1. InGa5P6 (space group P3m1): DFT (PBEsol) (remark: doubtful) static dielectric constant 12.6
2. Mg2CdZn3O6 (space group P3m1), (10-10)-plane biaxial strain: +0.8%: r2SCAN meta-GGA static dielectric constant 19.2
3. ordered In0.2Al0.8P (space group I-4m2): r2SCAN meta-GGA static dielectric constant 10.0
4. ZnGa4P4S (space group R3m), (11-20)-plane biaxial strain: +1.5%: DFT (PBEsol) static dielectric constant 12.4
5. Li2ZnBr3Cl (space group Cm): DFT (PBEsol) static dielectric constant 5.2
6. Ba3Sr3Te2Se4 (space group C2): DFT (PBEsol) static dielectric constant 14.3
7. CsAlS2 (space group C2/c): DFT (PBEsol) static dielectric constant 7.9
8. BaSrCa2Bi2O (space group I4mm): BLYP (remark: doubtful) static dielectric constant 28.4
9. TlGeGaF6 (space group P3): DFT (PBEsol) static dielectric constant 20.3
10. BeZn3S4 (space group P-43m), -0.8% uniaxial strain along [001]: r2SCAN meta-GGA static dielectric constant 8.3
11. MgZn2Se3 (space group Imm2): DFT (PBEsol) static dielectric constant 9.2
12. BaPbTi3O8 (space group Cm): DFT (PBEsol) static dielectric constant 53.7
13. CaSi2O5 (space group C2/c), lattice fixed to that of CaGe2O5: r2SCAN meta-GGA static dielectric constant 14.0
14. ordered LiMg0.5Hg0.5F3 (space group R3), [0001] axis strained uniaxially by +1%: r2SCAN meta-GGA static dielectric constant 8.8
15. Ca4AsSbO (space group I4mm): DFT-LDA (remark: doubtful) static dielectric constant 20.7
16. InC3O6H3 (space group R3m): DFT (PBEsol) static dielectric constant 15.9
17. ordered Cd0.6Zn0.4S0.2Te0.8 (space group Imm2): DFT (PBEsol) (remark: doubtful) static dielectric constant 11.8
18. CsSiS3 (space group P-1), -0.75% uniaxial strain along [100]: DFT (PBEsol) static dielectric constant 8.4
19. ordered Mg0.5Zn0.5SnSe1.5Te0.5 (space group Cm): r2SCAN meta-GGA (remark: doubtful) static dielectric constant 38.6
20. CsRbSbF5 (space group Amm2): r2SCAN meta-GGA static dielectric constant 7.2
21. NaScPb2O6 (space group R3), (10-10)-plane biaxial strain: +1%: r2SCAN meta-GGA static dielectric constant 15.6
22. KInO2 (space group P63/mmc): r2SCAN meta-GGA static dielectric constant 9.5
23. ordered Cs1.5Rb0.5AuAs (space group Pm): r2SCAN meta-GGA (remark: doubtful) static dielectric constant 12.4
24. ordered Mg0.4Zn0.6Te (space group I-4m2): DFT (PBEsol) static dielectric constant 10.0